DFT results

Q: What does DFT (r2SCAN) give for an In atom (neighbours O at 2.08, 2.09, 2.24 and 2.37 Å; nearest metal Ga at 3.11 Å; 1.89 Å from the defect) with the most spin in its sphere at an O vacancy (charge +1; the missing O was bonded to 3 In and 1 Ga; nearest metals In at 1.9 Å, Ga at 2.0 Å, In at 2.7 Å, In at 2.7 Å and In at 3.6 Å) in amorphous multicomponent oxide with In, Ga and Zn cations in a mole ratio of 3:1:1 (remark: not checked against measurements; a learned potential made the glass; this method's Ga and In couplings were 30 to 70% too small in two measured radicals; the isotropic part lacks core polarization; this form is never the stable one in HSE06)?
A: The isotropic ¹¹⁵In HFCC is 2319 MHz, the ¹¹⁵In hyperfine coupling tensor principal component (smallest in magnitude) is 2246 MHz, the intermediate-magnitude principal value of the ¹¹⁵In hyperfine tensor is 2251 MHz and the ¹¹⁵In A-tensor principal value (largest by absolute value) is 2459 MHz.

Task: estimate the ωB97M-V with measured sublimation enthalpies result for Ru(CH2CHCHCH2)(CO)3(g) + 4 NH3(g) → Ru(s) + 4 HCN(g) + 3 CO(g) + 7 H2(g) (remark: this method missed its lab check).
Answer: change in enthalpy on reaction, ΔH, at 298 K 8.05 eV